DFT results

[LDA on r2SCAN+rVV10 geometries] free-standing (001) slab of antipolar orthorhombic (Pbca) ZrO2 with 6 cation layers, Miller indices based on a 10.1 × 5.3 × 5.1 Å unit cell, unpassivated, 2 Al_Zr + 1 V_O per 53 Å² cell, Al in the first subsurface cation layer (remark: not checked against measurements; includes a lasting rearrangement of the host): solution energy relative to corundum and monoclinic ZrO2 = 0.746 eV per Al, doping-induced change in the vacuum level difference (dopant-side surface minus opposite surface) = 1.02 eV